First-principles data

Ti2O3 (titanium(III) oxide) [No. 166], at a pressure of 1.5 GPa | PBE | unit-cell edge length a: 6.244 Å | length of lattice vector c: 9.694 Å | volumetric mass density: 2.188 g/cm3 | mean nearest-neighbor separation: 1.816 Å | minimum distance from Ti to its nearest neighbors: 1.816 Å | longest Ti bond length in the first coordination shell: 1.816 Å [experimental value: Ti2O3 (R-3c) at ambient pressure: density = 4.486 g/cm³ (298 K)]
InGaP2 [R-3m] | PBE | unit-cell edge length a: 3.783 Å | length of lattice vector c: 18.55 Å | volumetric mass density: 5.341 g/cm3 | mean nearest-neighbor separation: 2.637 Å